DFT results

C7Si2Ti2W3 (R3m, #160) (at 3 gigapascals) was studied in BEEF-vdW (remark: doubtful: the average over energy may be far from the value at the Fermi level itself, and can even change the other way), where its N(E) within ~0.4 eV of E_F equals 0.404 states/eV per atom. TaTiW4 (C2/m) was studied in PET-MAD-S 1.6 (machine-learned potential), where its modulus of rigidity (Hill average) equals 89.43 GPa, its Hill-averaged Young's modulus equals 233.1 GPa, its polycrystalline Poisson's ratio ν (Hill average) equals 0.303, its isotropic aggregate V_P equals 4.401 km/s, its polycrystalline transverse sound velocity equals 2.338 km/s and its Debye temperature from elastic constants equals 306.7 K. Within r²SCAN, Ta3NbRu3Co (Amm2) (+1.5% shear strain between [100] and [001]) is found to have a strain energy of 0.592 meV/atom and a shear stress component of 0.808 GPa. Within LDA, Al5Co3GeIr3 (Cmm2, #35) is found to have a computed E_g of 0.00 eV.